Computed values

optB88-vdW run on AlIn2Mg9 (P4/mmm) finished: density of states within about 0.4 eV of the Fermi level = 0.392 states/eV per atom